Calculated properties

| Formula | System | Method | Remark | Solute segregation energy, referenced to a substitutional site in bulk Ru (negative values favour segregation) [eV] |
|---|---|---|---|---|
| Mo at the (11-22)[1-100] symmetric tilt grain boundary of hcp Ru | solute on the roomiest Ru site, 0.95 nm² of boundary per solute atom | DFT-r2SCAN | this method missed its lab check | -0.15 |